Calculated properties

crystal  case  functional  remark  result
protonolysis reaction SiBr2(NH2)2(g) + NH3(g) → SiBr(NH2)3(g) + HBr(g)  -  PW6B95-D3(BJ)//ωB97X-D3(BJ)  the same calculation in ωB97M-V missed its lab check on activation energies; the saddle lies below the separated products; a lower saddle may exist  activation enthalpy ΔH‡ at 298 K for the singlet pathway from isolated reactants -1.0 kJ/mol
abstraction Ru(CH2CHCHCH2)(PhEt)(g) + NH2(g) → Ru(cyclo[C(CHCH3)CHCHCHCHCH])(CH2CHCHCH2)(g) + NH3(g)  PhEt: ethylbenzene  PBE0-D3(BJ)//ωB97X-D3(BJ)  the same calculation in ωB97M-V missed its lab check on activation energies  enthalpy of the doublet transition state relative to the separated reactants at 298 K 2.7 kJ/mol
gas-phase abstraction Rh(C2H4)2(acac) + Cl → Rh(CH3C(O)CHC(CH2)O)(C2H4)2 + HCl  acac: acetylacetonate  PBE0-D3(BJ)//ωB97X-D3(BJ)  the same calculation in ωB97M-V missed its lab check on activation energies; a lower saddle may exist  enthalpy of the doublet transition state relative to the separated reactants at 298 K -37.8 kJ/mol
the gas-phase abstraction Ir(Me-amd)(CO)2 + H → Ir(CH3NC(CH3)NCH2)(CO)2 + H2  Me-amd: N,N'-dimethylacetamidinate  PW6B95-D3(BJ)//ωB97X-D3(BJ)  the same calculation in ωB97M-V missed its lab check on activation energies  enthalpy of the doublet transition state relative to the separated reactants at 298 K 1.6 kJ/mol
protonolysis reaction TiF4(g) + HBr(g) → TiBrF3(g) + HF(g)  -  ωB97M-V//ωB97X-D3(BJ)  this method missed its lab check on activation energies  activation enthalpy ΔH‡ at 298 K for the singlet pathway from isolated reactants 53.2 kJ/mol
homogeneous gas-phase step Rh(Me-amd)(CO)2 + Br ⟶ Rh(CH3NC(CH2)NCH3)(CO)2 + HBr, with Me-amd = N,N'-dimethylacetamidinate  Me-amd: N,N'-dimethylacetamidinate  r2SCAN-D4//ωB97X-D3(BJ)  the same calculation in ωB97M-V missed its lab check on activation energies; the saddle lies below the separated products  enthalpy of the doublet transition state relative to the separated reactants at 298 K -2.3 kJ/mol
insertion reaction VCl4 + SiF2 → V(SiClF2)Cl3 in the gas phase  -  r2SCAN-D4//ωB97X-D3(BJ)  the same calculation in ωB97M-V missed its lab check on activation energies  enthalpy of the doublet transition state relative to the separated reactants at 298 K -6.1 kJ/mol
the gas-phase protolysis WO(OH)Cl3 + H2O → WO(OH)2Cl2 + HCl  -  PW6B95-D3(BJ)//ωB97X-D3(BJ)  the same calculation in ωB97M-V missed its lab check on activation energies  activation enthalpy ΔH‡ at 298 K for the singlet pathway from isolated reactants 1.2 kJ/mol
protonolysis reaction WF4I2(g) + HI(g) → WF3I3(g) + HF(g)  -  CCSD(T)//ωB97X-D3(BJ)  the same calculation in ωB97M-V missed its lab check on activation energies; its basis overbinds saddles with such heavy atoms, so the barrier is probably too low  activation enthalpy ΔH‡ at 298 K for the singlet pathway from isolated reactants 108.6 kJ/mol
protonolysis reaction TaCl4F(g) + HF(g) → TaCl3F2(g) + HCl(g)  -  PBE0-D3(BJ)//ωB97X-D3(BJ)  the same calculation in ωB97M-V missed its lab check on activation energies  activation enthalpy ΔH‡ at 298 K for the singlet pathway from isolated reactants -8.1 kJ/mol
gas-phase abstraction SiH(N(CH3)2)3 + H → SiH(N(CH2)(CH3))(N(CH3)2)2 + H2  -  ωB97M-V//ωB97X-D3(BJ)  this method missed its lab check on activation energies  enthalpy of the doublet transition state relative to the separated reactants at 298 K 10.8 kJ/mol
protonolysis reaction GeCl4(g) + CH3SH(g) → GeCl3SCH3(g) + HCl(g)  -  PW6B95-D3(BJ)//ωB97X-D3(BJ)  the same calculation in ωB97M-V missed its lab check on activation energies  activation enthalpy ΔH‡ at 298 K for the singlet pathway from isolated reactants 89.1 kJ/mol